Simulation summary

When W2SSe3 (P3m1) (+1.5% biaxial strain in the (0001) plane, other dimensions held) is calculated with PBE+D3(BJ) (remark: doubtful), the orientationally averaged electronic relative permittivity εr,∞ is 12.78 and the polarization-averaged long-wavelength refractive index is 3.575.